According to RPBE, CrWO$_4$ (Cmmm) (+1.5% strain along [001], no Poisson relaxation) has a density of states within about 0.4 eV of the Fermi energy of 0.197 states/eV per atom and a highest spin moment of any atom of 2.688 μB.
At the PBEsol level, Sn8SSe3Te4 (C2/m) shows a mean atomic volume of 28.2 Å³ per atom.
At the SevenNet-l3i5 (machine-learned potential) level, Zn2GaAl3O8 (Cm) (-2% uniaxial strain along [001]) shows a mean atomic volume of 10.3 Å³ per atom.
According to PBEsol, Al$_3$P$_2$As (Imm2) (at the lattice parameters of Ga$_3$P$_2$As) has a directionally averaged hole effective mass (harmonic mean) of 0.352 m₀.